Calculated properties

PBEsol predicts that the (11-20) face of MgTi2C (R3m, no. 160) (4.6 Å thick film) has an electron work function of 3.35 eV.
PBEsol predicts that Au substituting for Al in Nb2AlC MAX phase (P63/mmc) (1 in 8) has a mean density of states in a window of roughly ±0.4 eV centred on E_F of 0.408 states/eV per atom.
r2SCAN+rVV10 predicts that Si at the Ga position (next to 4 As) in Ga2Al4As5Sb (R3, no. 146) (1 of 8 replaced) (remark: doubtful) has a substitution energy of 1.78 eV.
PBEsol gives HfMoSi (P31m) a mean density of states in a window of roughly ±0.4 eV centred on E_F of 0.854 states/eV per atom.
LDA gives a neutral missing La atom (next to 1 Al and 6 Sn) in La4AlSn3 (Pmm2, no. 25) (supercell of 32 atoms) a mean density of states in a window of roughly ±0.4 eV centred on E_F of 0.816 states/eV per atom.
LDA gives the (010) face of Y3RhNi (P2_1/m, no. 11) (5.9 Å thick film) a mean density of states in a window of roughly ±0.2 eV centred on E_F of 0.801 states/eV per atom.
r²SCAN gives the (100) face of MgZn2Se2Te (Imm2, no. 44) (8.3 Å thick film) a surface energy γ of 0.34 J m⁻².
vdW-DF2 gives Ag2TeS3 (Cc, no. 9) (remark: doubtful: it includes the strain energy of another functional's geometry) an E_form of -0.11 eV atom⁻¹.